Calculated properties

## trigonal copper indium diselenide in P3m1, (11$\bar{2}$0) slab, slab thickness = 4.1 Å
PBE+D3(BJ) results
remark: doubtful: it includes the strain energy of another functional's geometry
surface energy γ: 0.5 J/m2

## trigonal ordered In$_{0.5}$Al$_{0.5}$Sb in P3m1, (11$\bar{2}$0) slab, slab thickness = 11.2 Å
HSE06@PBE results
calculated minimum direct energy gap: 1.690 eV

## TaMo2ReS8 in Pmm2, Ta_Mo^× defect (site 2 of 2), vs. pure elements, 24 atoms/cell
rev-vdW-DF2 results
energy of formation: -0.4 eV

## LiNbO3-type zinc metagermanate in R3c
PBEsol results
calculated max. energy gap near E$_F$: 1.637 eV
calculated occupied-unoccupied gap: 1.637 eV

## rhombohedral MgInAlO$_4$ in R3m, (11$\bar{2}$0) slab, slab thickness = 6.6 Å
PBE results
remark: doubtful: it includes the strain energy of another functional's geometry
surface energy γ: 1.2 J/m2

## monoclinic MoSSe in Cm, freestanding sheet, 2 layers thick
r2SCAN+D3(BJ) results
hole effective mass m$_h$* harmonically averaged over directions: 1.268 m₀

## β-AgMgSb, (100) slab, slab thickness = 4.5 Å
PBE results
conduction band minimum below the vacuum level: 3.5 eV

## cubic CaZnCr$_4$S$_8$ in F$\bar{4}$3m
PBEsol results
highest spin magnetic moment among all atomic sites: 2.730 Bohr magnetons